When monolayer GaSe on a RuO2 (110) electrode is calculated with r2SCAN+rVV10, the unrelaxed interfacial cleavage energy is 0.357 J/m², the vertical separation d_z at the interface is 2.34 Å, the WF of the contact is 5.46 eV and the change in E_vac after adding the 2D layer is -0.0796 eV.